Crystal, Space group, System, Method, Remark, Result
SiMe3Cl adsorbed on α-cristobalite SiO2(101) with 4.9 Cl per nm², -, "coverage 0.61 per nm², intact", HSE06-D3//r²SCAN+rVV10, not checked against measurements, E_ads (negative for stable adsorption) -0.41 eV
an O vacancy with added 2 H near the interface of amorphous Al2O3 on amorphous SiO2, -, 1.7 Å into the amorphous SiO2 from interface 1, HSE, one site in one model; the passivant doesn't stay bonded at the defect; includes a wider rearrangement of the stack; an unsure charge correction; not checked against measurements, "total binding energy with respect to 2 isolated H atoms (positive = stable), Fermi level at the a-Al₂O₃ valence band edge 9.15 eV"
monoclinic HfO₂, P2₁/c, "Lu_Hf-V_O associate, charge 0, spin 1/2, on the O site with 3 Hf at a mean 2.08 Å, about C1 symmetry, nucleus: Lu with 6 O at 2.13 to 2.27 Å, part of the defect, 4.05 Å from the atom with the most spin", HSE, the isotropic part lacks core polarization, ¹⁷⁵Lu hyperfine eigenvalue with the smallest magnitude 261 MHz; principal ¹⁷⁵Lu hyperfine value (middle in size) 266 MHz; principal ¹⁷⁵Lu hyperfine value (largest in size) 336 MHz
interstitial H near the SiO₂/Si(111) interface, -, "3.4 Å into the amorphous SiO2 from interface 1, bonded to 1 O at charge +1, bonded to 1 Si at charge -1", r²SCAN, "one site in one model; one charge is only metastable; its rebonding leaves an atom further out short of a bond; the H stays a proton, with its electrons on the stack's own atoms; the same calculation in HSE06 missed its lab check", energy of the +1/0 charge transition level above the valence-band maximum of silicon 1.33 eV
Pt_W substitutional defect in amorphous W₅₀Si₂₀N₃₀, -, mean over sites, PBEsol on r²SCAN geometries, not checked against measurements; a learned potential made the glass; sites were chosen for an easy hop of the host's atom, Em (hop into adjacent W vacancy) 0.49 eV
amorphous In-Ga oxide (In:Ga = 3:1), -, "O atom (bonded to 4 In; 3.35 Å from the defect) at an O vacancy holding two H (charge 0; as two H on metals; the missing O was bonded to 4 In; nearest metals In at 2.2 Å, In at 2.2 Å, In at 2.2 Å, In at 2.4 Å and In at 3.7 Å)", LAK on r²SCAN geometries, such values missed their lab check; a learned potential made the glass, C_Q(¹⁷O) -2.12 MHz
reaction Al(Me-amd)Cl* → Al(Me-amd)* + Cl* on Al-terminated Ni2Al3(10-11), -, "Me-amd: N,N'-dimethylacetamidinate", r²SCAN+rVV10//rev-vdW-DF2, the same calculation in rev-vdW-DF2 missed its lab check, Ea from the adsorbed reactant 0.93 eV
gas-phase protolysis NbCp(CO)4 + HCOOH → Nb(HCOO)(CO)4 + CpH, -, -, PBE0-D3(BJ)//ωB97X-D3(BJ), the same calculation in ωB97M-V missed its lab check on transition metals' reaction enthalpies, ΔrH(298 K) 96.9 kJ/mol
interstitial Cl atom beneath the ScSi(010) surface with Sc termination, -, "axes c < a < b, 1.7 Cl atoms/nm², most stable site 2.15 to 4.3 Å deep", rev-vdW-DF2, "metastable, as a structure with a displaced host atom lies over 1 eV lower", "lowest of the three Cl normal-mode frequencies in a rigid host 315 cm^-1; Cl vibrational frequency (second highest of three modes, frozen lattice) 319 cm^-1; largest of the three chlorine vibration frequencies in the rigid-lattice approximation 337 cm^-1"
Ge on Si's site near the interface of SiO2 on Si0.5Ge0.5(001) strained to Si, -, "2.2 Å into the amorphous SiO2 from interface 1, at a site bonded to 4 O, Fermi level at the VBM of Si0.5Ge0.5, against Ge and Si", r²SCAN, one site in one model; not checked against measurements, ΔHf (q = 0) 3.76 eV
"In-Ga-Zn oxide (amorphous, 4:1:1 metal atomic ratio)", -, "O atom (bonded to 3 In at 2.05 to 2.14 Å), defect-free, quenched sample 5", LAK on r²SCAN geometries, such values missed their lab check; a learned potential made the glass, C_Q(¹⁷O) 2.71 MHz
beta-Ga₂O₃, -, "Be_Ga-V_O associate, charge +1, on the O site with 3 Ga at 1.84 to 1.94 Å and the Ga site with 4 O at 1.84 to 1.87 Å, atom: O with 1 Be at 1.58 Å and 3 Ga at 2.05 to 2.06 Å, 1.6 Å from the defect", r²SCAN, -, ground-state q_Bader(O) -1.45 e; Bader charge difference Δq of O (defective minus pristine crystal) -0.14 e